Cs4La3PuTe8 (space group R-3m) by r2SCAN+rVV10 shifted to the HSE06 gap → calculated E_onset − Eg 0.23 eV, energy at which direct absorption first reaches 10 per micrometre 3.35 eV, direct optical absorption coefficient α at λ = 589 nm 0.45 per μm, photovoltaic efficiency limit of a 0.5 μm film from direct optical transitions 14.3 %
BaTe2Tl2 (space group R-3m, #166) by r2SCAN+rVV10 shifted to the HSE06 gap → calculated E_onset − Eg 0.67 eV, energy at which direct absorption first reaches 10 per micrometre 2.72 eV, direct optical absorption coefficient α at λ = 589 nm 0.00 per μm, photovoltaic efficiency limit of a 0.5 μm film from direct optical transitions 9.5 %
BiInCl4 (space group C2/c) by r2SCAN shifted to the HSE06 gap + spin-orbit coupling → calculated E_onset − Eg 0.18 eV, energy at which direct absorption first reaches 10 per micrometre 3.03 eV, direct optical absorption coefficient α at λ = 589 nm 0.00 per μm, photovoltaic efficiency limit of a 0.5 μm film from direct optical transitions 11.3 %
Hg2SnBr6 (space group P-1) by r2SCAN+rVV10 shifted to the HSE06 gap → calculated E_onset − Eg 0.24 eV, energy at which direct absorption first reaches 10 per micrometre 2.81 eV, direct optical absorption coefficient α at λ = 589 nm 0.00 per μm, photovoltaic efficiency limit of a 0.5 μm film from direct optical transitions 8.4 %
MnScSe3 (space group C2/m, #12) by r2SCAN shifted to the HSE06 gap → calculated E_onset − Eg 0.65 eV, energy at which direct absorption first reaches 10 per micrometre 1.22 eV, direct optical absorption coefficient α at λ = 589 nm 23 per μm, photovoltaic efficiency limit of a 0.5 μm film from direct optical transitions 3.2 %
CsNa2HgF6 (space group C2/m) by r2SCAN shifted to the HSE06 gap → calculated E_onset − Eg 0.01 eV, energy at which direct absorption first reaches 10 per micrometre 2.70 eV, direct optical absorption coefficient α at λ = 589 nm 0.024 per μm, photovoltaic efficiency limit of a 0.5 μm film from direct optical transitions 16.3 %
HfMgN4Sc2 (space group P2/m, #10) by r2SCAN shifted to the HSE06 gap → calculated E_onset − Eg 1.16 eV, energy at which direct absorption first reaches 10 per micrometre 2.18 eV, direct optical absorption coefficient α at λ = 589 nm 6.2 per μm, photovoltaic efficiency limit of a 0.5 μm film from direct optical transitions 10.1 %
Ca2NiO6Rh (space group C2/m, #12) by r2SCAN+U shifted to the HSE06 gap → calculated E_onset − Eg 0.00 eV, energy at which direct absorption first reaches 10 per micrometre 1.30 eV, direct optical absorption coefficient α at λ = 589 nm 53 per μm, photovoltaic efficiency limit of a 0.5 μm film from direct optical transitions 31.2 %